Within SevenNet-0 (machine-learned potential), Sr2CuWO6 (I4/m) (+1.5% uniaxial strain along [100]) is found to have an energy relative to the unstrained cell of 1.198 meV/atom and a uniaxial stress, positive in tension of 1.949 GPa. Within MACE-MPA-0 (machine-learned potential), Ga2AlPAs2 (P3m1) ((0001) in-plane biaxial strain of -1%) is found to have an energy relative to the unstrained cell of 2.340 meV/atom and a mean in-plane stress, positive in tension of -1.681 GPa. Within DFT (PBE), Pb3STe2 (I4/mmm) (+1.6% biaxial strain in the (001) plane, other dimensions held) is found to have an energy relative to the unstrained cell of 5.459 meV/atom and a mean in-plane stress, positive in tension of 1.617 GPa. Within PBE+D3(BJ), WTi2ReS8 (P-6m2) ((0001) in-plane biaxial strain of +0.8%) is found to have an energy relative to the unstrained cell of 1.409 meV/atom and a mean in-plane stress, positive in tension of 1.806 GPa. Within MEAM (force field), PtCu2 (C2/m) ((001) in-plane biaxial strain of +2%) is found to have an energy relative to the unstrained cell of 6.684 meV/atom and a mean in-plane stress, positive in tension of 4.074 GPa. Within DFT-LDA, In4PAs2Sb (Pm) (-1% strain applied along the [010] axis) is found to have an energy relative to the unstrained cell of 0.688 meV/atom and a uniaxial stress, positive in tension of -0.767 GPa. Within CHGNet 0.3.0 (machine-learned potential), a 2D sheet of InS (+2.4% uniaxial strain along the shortest lattice vector, other dimensions fixed) is found to have an energy relative to the unstrained cell of 1.726 meV/atom and a uniaxial stress, positive in tension of 0.650 N/m. anatase TiO2 (+1.2% strain applied along the [001] axis) was studied in GFN1-xTB (tight binding), where its energy relative to the unstrained cell equals 0.337 meV/atom and its uniaxial stress, positive in tension equals 0.909 GPa. Within PET-OMat-S (machine-learned potential), FeNiB (Ima2) (+3.6% biaxial strain in the (001) plane) is found to have an energy relative to the unstrained cell of 22.86 meV/atom and a mean in-plane stress, positive in tension of 11.19 GPa. TaVMoSi6 (P2) (+2.4% biaxial strain in the (001) plane) was studied in PET-OMat-S (machine-learned potential), where its energy relative to the unstrained cell equals 20.67 meV/atom and its mean in-plane stress, positive in tension equals 9.662 GPa. In8AsPSb6 (Imm2) (ε = +1.5% along [100], all other strain components zero) was studied in DFT (r2SCAN), where its energy relative to the unstrained cell equals 1.774 meV/atom and its uniaxial stress, positive in tension equals 1.147 GPa. Within PET-MAD-S 1.6 (machine-learned potential), TaNbCN (P3m1) (+1.2% biaxial strain in the (0001) plane) is found to have an energy relative to the unstrained cell of 5.726 meV/atom and a mean in-plane stress, positive in tension of 6.830 GPa.